Computed values

Sr2CuO2F [R-3m]
functional: r2SCAN+rVV10
calculated band gap: 2.53 eV

Ag3Zn3Pt2La4 [No. 42]
functional: SCAN+rVV10
volume: 22.9 Å³ per atom

Cd4HgSe5 [R3m], at 8 GPa
functional: DFT (r2SCAN)
calculated band gap: 0.71 eV

calcium fluorotitanate (CaTiF6) [No. 225], +2% uniaxial strain along [110], other dimensions held
functional: hybrid DFT (HSE06)
calculated band gap: 6.99 eV

GaTa2C MAX phase, +2.4% uniaxial strain along [1-100]
functional: HSEsol
density of states within about 0.2 eV of the Fermi level: 0.320 states/eV per atom
energy relative to the unstrained cell: 7.438 meV/atom
uniaxial stress, positive in tension: 6.338 GPa

ScLuB4 [No. 47]
functional: TM
volume: 10.4 Å³ per atom

Cu3Co [No. 166]
functional: OFR2
remark: doubtful: it includes the strain energy of another functional's geometry
energy of formation: 0.07 eV per atom

CsBC [P63/mmc]
functional: RPA@r2SCAN
energy of formation: 0.66 eV per atom

GaAg2BSSe3 [No. 1]
functional: TM
remark: doubtful: the cell isn't fully relaxed
hole mass (harmonic mean over directions): 0.382 m_e
energy of mixing from Ag2B2SSe3 and Ag2Ga2SSe3 in the C2 structure: -0.105 meV/atom

MgPd2Pt2 [No. 71], on the lattice of Pt2Pd2Zn
functional: DFT (r2SCAN)
density of states within about 0.2 eV of the Fermi level: 0.861 states/eV per atom

AlB2N3 [No. 119], +0.5% biaxial strain in the (001) plane
functional: DFT (r2SCAN)
lowest optical phonon at the zone centre (negative if imaginary): 344.9 cm⁻¹
mean lattice thermal conductivity at 300 K: 167.2 W/(m K)
lattice thermal conductivity across the c axis at 300 K: 193.8 W/(m K)
mean lattice thermal conductivity at 300 K with a single isotope of each element: 179.6 W/(m K)

Ru2Mg2O8ClF [No. 8]
functional: DFT (r2SCAN)
net moment: 0.14 μB per atom